Compound	Space group	System	Method	Remark	Volume change per Ni atom relative to the pure host [Å³]
Ru	P63/mmc	ordered alloy with Ni on 1 of 16 Ru sites, neutral Ru15Ni cell of symmetry P-6m2	DFT (r2SCAN)	good to about 1 Å³	-2.4